GGA-PBEsol predicts that CuAl (P4/mmm) (ε_[110] = -1.5%, uniaxial) has a lowest optical phonon frequency at Γ (imaginary shown as negative) of 220.1 cm-1.